compound	space group	system	theory	remark	result
Mo3V	Immm	-	PBEsol	-	density of states within about 0.2 eV of the Fermi energy 0.511 states/eV per atom; mean Fermi velocity ⟨vF⟩ 6.913 10⁵ m/s; Voigt–Reuss–Hill shear modulus 113.9 GPa; VRH Young's modulus 298.5 GPa; Poisson's ratio (Voigt–Reuss–Hill average) 0.310; vL (polycrystal) 6.579 km/s
InLa3O6	Cmc21	-	r2SCAN	-	calculated largest gap near EF 3.291 eV; calculated highest occupied to lowest unoccupied eigenvalue gap 3.291 eV
GaNbF6	P312	neutral O interstitial (O_i), 24-atom cell	HSE06	-	calculated largest gap near EF 3.589 eV; calculated highest occupied to lowest unoccupied eigenvalue gap 3.589 eV
Sn3ZrSe8	P-1	S-for-Se substitution (S_Se) (site 1 of 4), 1 in 16	rVV10	-	density of states within about 0.4 eV of the Fermi energy 0.346 states/eV per atom
CrZnSnSe4	Imma	Au-for-Sn substitution (Au_Sn), 1 in 4	r2SCAN	-	substitutional energy 1.06 eV
Al3IrY2	P63/mmc	La-for-Y substitution (La_Y), 1 in 12	r2SCAN+SOC	-	density of states within about 0.4 eV of the Fermi energy 0.510 states/eV per atom
SrCaMgAsSb	Cmc21	(110) surface, 8.7 Å film	vdW-DF3-opt2	doubtful: it includes the strain energy of another functional's geometry	surface formation energy 0.96 J/m2
(11-20) Ga3ZnCo4 surface	R-3m	8.0 Å film	HISS	doubtful: the cells may be in different spin or electronic states, so their differences needn't come from the stated change	work function Φ 4.66 eV
(1 0 1) AlNiHf4 surface	P4/mcc	6.1 Å film	LDA	-	work function Φ 3.57 eV
NiRh3B2	C2/m	-	r2SCAN	-	shortest interatomic distance 2.064 angstrom
NbZr2Si2	P4/mbm	-	HSE06	doubtful: it includes the strain energy of another functional's geometry	formation enthalpy -0.97 eV/atom
NiNbZr7	Fmm2	-	PBEsol	-	density of states within about 0.4 eV of the Fermi energy 1.356 states/eV per atom
Ga2CoIr	Fm-3m	-	r2SCAN	-	density of states within about 0.4 eV of the Fermi energy 0.377 states/eV per atom; spin polarization P close to the Fermi level 19.95 %; highest spin moment of any atom 1.052 Bohr magnetons
KReO4	I41/a	neutral K vacancy, 24-atom cell	optB86b-vdW	-	calculated largest gap near EF 4.070 eV; calculated highest occupied to lowest unoccupied eigenvalue gap 0.000 eV
MgY4Ag5	P4/mmm	neutral Ag interstitial, 40-atom cell, from the pure elements	rMS-RPBEl	doubtful: it includes the strain energy of another functional's geometry	E_form 1.86 eV
ZrMoN	P4/nmm	-	r2SCAN+SOC	-	density of states within about 0.2 eV of the Fermi energy 0.396 states/eV per atom